DFT results

| Formula | Case | Functional | Remark | Result |
|---|---|---|---|---|
| amorphous SiO2 surface bearing 4.1 OH per square nanometer | etch step (*O)3Si(OH) + H2O(g) + NH3(g) → (*O)2Si(OH)2 + *OH + NH3(g) (H2O breaking the Si-O back bond, with NH3 as the proton's relay), Si site with initial Si-O bond lengths of 1.59, 1.62, 1.64 and 1.65 Å, cleavage of the 1.62 Å bond, 1.45 nm² surface cell | rev-vdW-DF2//r²SCAN+rVV10 | r2SCAN+rVV10 missed its lab check on barriers; one patch of a glass that a learned potential made; one site of one small amorphous model; the saddle covers only part of the step; the surface is metastable, as it has a lower form | intrinsic activation barrier (referenced to the adsorbed reactants) 1.02 eV; transition-state energy minus the sum of the isolated reactant energies -0.55 eV; reverse barrier from the adsorbed products 0.08 eV |
| bare Si(100), with buckled dimers (p(2×2)) | etch step (*Si)2(*SiCl)SiCl → the surface without it + SiCl2(g) (SiCl2 leaving, with its neighbour's Cl; once the site has reacted with 1 Cl2), 1.18 nm² cell | HSE06-D3(BJ)//r²SCAN+rVV10 | r2SCAN+rVV10 missed its lab check on barriers; for the first to leave a perfect terrace; it's only for a move to another site; the saddle may be that of another motion | energy barrier 3.83 eV; reverse barrier from the adsorbed products 0.89 eV; overall activation energy with desorption included, taken as the largest climb from any state to a later one 5.75 eV |
| amorphous Si3N4 with 4.3 NH2 and 4.3 NH per nm², carrying the product of Ru(tmm)(CO)3 → Ru(tmm)(CO)2* + CO | reaction Ru(tmm)(CO)2* + H2 → Ru(tmm)(CO)(H2)* + CO, cell footprint 1.16 nm² | optB88-vdW//r²SCAN+rVV10 | not checked against measurements; a lower path may exist; its edge-sharing tetrahedra may be unusually reactive; one patch of a glass that a learned potential made; the slab has a lower form | ΔE‡ (from the adsorbed state) 1.95 eV; transition-state level, with the zero of energy at the separated reactants 1.82 eV |